DFT results

With r²SCAN, we obtain for Cs2PaO4 [I4/mmm] a nearest neighbours (Pa–O) of 2.00 Å and a nearest neighbours (Cs–O) of 3.13 Å.

With r²SCAN, we obtain for Mg2Rh2Ge3 [C2/m] a nearest neighbours (Rh–Ge) of 2.46 Å and a nearest neighbours (Mg–Rh) of 2.69 Å.

With r2SCAN+rVV10, we obtain for RbKPdAs [Ama2] a nearest neighbours (Pd–As) of 2.43 Å, a nearest neighbours (Rb–As) of 3.40 Å and a nearest neighbours (K–As) of 3.42 Å.

Calculations on MnNi5As [P4/mmm] with r²SCAN yield a nearest neighbours (Ni–As) of 2.33 Å, a nearest neighbours (Mn–Ni) of 2.53 Å and a nearest neighbours (Ni–Ni) of 2.53 Å.